Relaxed structures from a DFT study of a free-standing 0.68 nm thick (112) film of NbAs (I41md); 6 atomic layers, unlike faces with the top one Nb-terminated, with 3.2 O atoms/nm² adsorbed in an ordered layer on the top face

They can include metastable forms, forms that only their symmetry keeps from distorting, and reference structures, such as a clean host or a free molecule. Many lattices were held, and may come from another functional.

A film (6 As, 6 Nb and 1 O atoms), relaxed in PBEsol:
13
Lattice="4.9062 0 0 0 6.3826 0 0 0 19.9" pbc="T T F"
As 3.777 2.258 7.299
As 2.445 5.454 7.332
Nb 1.302 1.342 7.879
Nb 0.025 4.545 7.851
As 1.249 3.194 9.635
As 0.024 6.371 9.636
Nb 3.696 2.275 9.957
Nb 2.464 5.512 10.021
As 3.722 4.085 11.817
As 2.666 0.993 12.077
Nb 1.301 3.381 12.216
Nb 0.301 6.203 12.236
O 1.108 4.941 13.451

A film (6 As, 6 Nb and 1 O atoms), relaxed in PBEsol:
13
Lattice="4.9062 0 0 0 6.3826 0 0 0 19.9" pbc="T T F"
As 3.705 2.177 7.42
As 2.364 5.386 7.482
Nb 1.215 1.281 7.934
Nb 4.82 4.468 7.974
As 1.244 3.123 9.681
As 4.886 6.317 9.699
Nb 3.703 2.262 10.113
Nb 2.417 5.436 10.204
As 2.449 0.966 12.049
As 3.691 4.068 12.143
Nb 1.206 3.21 12.169
Nb 0.003 0.054 12.434
O 0.144 0.106 14.179

A film (6 As, 6 Nb and 1 O atoms), relaxed in r2SCAN:
13
Lattice="4.9062 0 0 0 6.3826 0 0 0 19.9" pbc="T T F"
As 3.952 2.188 7.429
As 2.569 5.376 7.404
Nb 1.443 1.277 7.975
Nb 0.155 4.462 8.017
As 1.442 3.103 9.781
As 0.227 6.312 9.782
Nb 2.688 5.38 10.096
Nb 3.908 2.239 10.157
As 2.668 0.805 11.965
As 3.707 4.099 12.261
Nb 0.176 0.103 12.391
Nb 1.168 2.919 12.409
O 0.382 1.654 13.646

A film (6 As, 6 Nb and 1 O atoms, net moment 2 μB), relaxed in r2SCAN:
13
Lattice="4.9062 0 0 0 6.3826 0 0 0 19.9" pbc="T T F"
As 3.991 2.145 7.404
As 2.533 5.33 7.384
Nb 1.496 1.267 7.997
Nb 0.112 4.446 8.015
As 1.445 3.125 9.795
As 0.223 6.325 9.799
Nb 2.691 5.404 10.095
Nb 3.909 2.252 10.151
As 2.666 0.821 11.982
As 3.701 4.108 12.261
Nb 0.173 0.098 12.384
Nb 1.159 2.935 12.41
O 0.388 1.66 13.637
